First-principles data

crystal, space group, system, functional, remark, result
Cs2O, R-3m, +3% shear strain between [0001] and [1-100], PET-MAD-S 1.6 (machine-learned potential), -, energy difference ΔE with respect to the unstrained lattice 0.461 meV per atom; shearing stress 0.072 GPa
Hf3 Nb1 O8, P-4m2, "biaxial ε_∥ = -0.8%, (110) plane", GGA-PBE, -, energy difference ΔE with respect to the unstrained lattice 1.908 meV per atom; average in-plane stress (tensile positive) -3.142 GPa
Co1 Cu3 Ni2 P3, Amm2, "biaxial ε_∥ = -0.5%, (010) plane", PET-MAD-S 1.6 (machine-learned potential), -, energy difference ΔE with respect to the unstrained lattice 0.376 meV per atom; average in-plane stress (tensile positive) -1.073 GPa
Al1 F6 Ga1, R-3, "biaxial ε_∥ = +2.25%, (0001) plane", MACE-MPA-0 (machine-learned potential), -, energy difference ΔE with respect to the unstrained lattice 1.588 meV per atom; average in-plane stress (tensile positive) 0.928 GPa
As1 In8 P1 Sb6, Imm2, "+1.5% uniaxial deformation along [100], cell otherwise fixed", PET-OMAD-S (machine-learned potential), -, energy difference ΔE with respect to the unstrained lattice 1.733 meV per atom; uniaxial tensile stress (negative in compression) 1.101 GPa
Hf1 S2 Se6 Sn3, P3m1, "biaxial ε_∥ = -0.8%, (0001) plane", PBE+D3(BJ), -, energy difference ΔE with respect to the unstrained lattice 1.312 meV per atom; average in-plane stress (tensile positive) -1.069 GPa
C40 CrSi2, P6222, +3% uniaxial strain along [0001], GGA-PBE, -, energy difference ΔE with respect to the unstrained lattice 10.71 meV per atom; uniaxial tensile stress (negative in compression) 9.532 GPa
Ba1 O6 Sr1 Zr2, Imm2, "biaxial ε_∥ = -3%, (010) plane", MS2, doubtful: it includes the strain energy of another functional's geometry, energy difference ΔE with respect to the unstrained lattice 42.19 meV per atom
Au2CuSn3, P-3m1, -1% uniaxial strain along [1-100], PET-OMat-S (machine-learned potential), -, energy difference ΔE with respect to the unstrained lattice 0.408 meV per atom; uniaxial tensile stress (negative in compression) -0.567 GPa
Al2 Ga1 In1 O6, Cm, -1% [100] uniaxial strain, GGA-PBEsol, -, energy difference ΔE with respect to the unstrained lattice 0.555 meV per atom; uniaxial tensile stress (negative in compression) -1.455 GPa
C1 N2 Nb6, P-3m1, "ε_biax = -3% in the (0001) plane, all other strains zero", r²SCAN, -, energy difference ΔE with respect to the unstrained lattice 46.42 meV per atom; average in-plane stress (tensile positive) -19.03 GPa
rhombohedral Sb, R-3m, +2.25% biaxial strain in the (0001) plane, WC, -, energy difference ΔE with respect to the unstrained lattice 9.155 meV per atom; average in-plane stress (tensile positive) 2.098 GPa
As3 In4 Sb1, P-43m, applied [110]–[001] shear of +1.12%, MACE-MPA-0 (machine-learned potential), -, energy difference ΔE with respect to the unstrained lattice 0.337 meV per atom; shearing stress 0.309 GPa
Nb1 Si8 Ti2 Zr1, Pm, -1% [100] uniaxial strain, PET-OMAD-S (machine-learned potential), -, energy difference ΔE with respect to the unstrained lattice 0.797 meV per atom; uniaxial tensile stress (negative in compression) -1.736 GPa
O3-NaScO2, -, "biaxial ε_∥ = +1.5%, (0001) plane", GGA-PBEsol, -, energy difference ΔE with respect to the unstrained lattice 4.864 meV per atom; average in-plane stress (tensile positive) 4.651 GPa
O5 Sb1 Ta1, P2/m, "biaxial ε_∥ = +1.6%, (001) plane", r²SCAN, doubtful: it includes the strain energy of another functional's geometry, energy difference ΔE with respect to the unstrained lattice 17.23 meV per atom